Simulation summary

Within RPBE, Au at the bcc Mo Σ11 (332)[1-10] symmetric tilt boundary (one solute atom per 0.93 nm²) (remark: the same calculation in r2SCAN missed its lab check) is found to have a minimum segregation energy over all sites, relative to a substitutional site in bulk Mo (negative if bound) of -1.25 eV.